DFT (r2SCAN) run on Cr2RhPt9 in P4/mmm finished: elastic stiffness C11 = 337 GPa, elastic stiffness C12 = 200 GPa, elastic stiffness C13 = 196 GPa, elastic stiffness C33 = 335 GPa, elastic stiffness C44 = 102 GPa, elastic stiffness C66 = 106 GPa
r2SCAN+rVV10 run on C3H7CdNO6 in Pna21 finished: elastic stiffness C11 = 40.6 GPa, elastic stiffness C12 = 19.4 GPa, elastic stiffness C13 = 21.2 GPa, elastic stiffness C22 = 50.8 GPa, elastic stiffness C23 = 17.6 GPa, elastic stiffness C33 = 40.1 GPa
DFT (r2SCAN) run on ZrBe2 in P6/mmm finished: elastic stiffness C11 = 246 GPa, elastic stiffness C12 = 37.7 GPa, elastic stiffness C13 = 82.5 GPa, elastic stiffness C33 = 209 GPa, elastic stiffness C44 = 124 GPa
DFT (r2SCAN) run on ordered MgSn0.5Ge0.5N2 in Pmn21 finished: elastic stiffness C44 = 77.6 GPa, elastic stiffness C55 = 68.3 GPa, elastic stiffness C66 = 63.9 GPa
DFT (r2SCAN) run on Y2Mo3O12 in P-421m finished: elastic stiffness C11 = 114 GPa, elastic stiffness C12 = 45.8 GPa, elastic stiffness C13 = 39.6 GPa, elastic stiffness C33 = 113 GPa, elastic stiffness C44 = 29.7 GPa, elastic stiffness C66 = 35.0 GPa
r2SCAN+rVV10 run on C8H14N4O4S2Zn in C2/c finished: elastic stiffness C44 = 12.6 GPa, elastic stiffness C55 = 14.5 GPa, elastic stiffness C66 = 14.8 GPa, elastic stiffness C15 = 7.7 GPa, elastic stiffness C25 = 6.5 GPa, elastic stiffness C35 = 10.5 GPa
DFT (r2SCAN) run on RhAu7 in Fm-3m finished: elastic stiffness C11 = 175 GPa, elastic stiffness C12 = 157 GPa, elastic stiffness C44 = 26.7 GPa
r2SCAN+rVV10 run on C10H8N6O4Tl2 in P21/c finished: elastic stiffness C46 = -4.0 GPa
DFT (r2SCAN) run on Li7Sn2 in Cmmm finished: elastic stiffness C11 = 56.8 GPa, elastic stiffness C12 = 20.0 GPa, elastic stiffness C13 = 12.5 GPa, elastic stiffness C22 = 68.1 GPa, elastic stiffness C23 = -7.0 GPa, elastic stiffness C33 = 84.0 GPa
DFT (r2SCAN) run on Ta5Rh in Cmmm finished: elastic stiffness C44 = 95.5 GPa, elastic stiffness C55 = 59.7 GPa, elastic stiffness C66 = 86.1 GPa
r2SCAN+U+rVV10 run on CoRe2O8·4H2O in P-1 finished: elastic stiffness C11 = 40.8 GPa, elastic stiffness C12 = 20.6 GPa, elastic stiffness C13 = 22.2 GPa, elastic stiffness C22 = 28.1 GPa, elastic stiffness C23 = 15.7 GPa, elastic stiffness C33 = 41.3 GPa
DFT (r2SCAN) run on Hf3Cu4Si4 in Immm finished: elastic stiffness C44 = 73.4 GPa, elastic stiffness C55 = 86.9 GPa, elastic stiffness C66 = 131 GPa
DFT (r2SCAN) run on CoIr6Pt in C2/m finished: elastic stiffness C44 = 222 GPa, elastic stiffness C55 = 175 GPa, elastic stiffness C66 = 222 GPa, elastic stiffness C15 = -38.8 GPa, elastic stiffness C25 = 4.7 GPa, elastic stiffness C35 = 39.0 GPa
r2SCAN+U+rVV10 run on C2H10MoN2O10S2 in C2/c finished: elastic stiffness C11 = 44.1 GPa, elastic stiffness C12 = 10.2 GPa, elastic stiffness C13 = 18.2 GPa, elastic stiffness C22 = 57.8 GPa, elastic stiffness C23 = 16.3 GPa, elastic stiffness C33 = 93.9 GPa
DFT (r2SCAN) run on weberite-type Gd3NbO7 in Cmcm finished: elastic stiffness C44 = 78.5 GPa, elastic stiffness C55 = 111 GPa, elastic stiffness C66 = 78.4 GPa
DFT (r2SCAN) run on Cs2HAsO4·2H2O in P21/c finished: elastic stiffness C46 = -2.0 GPa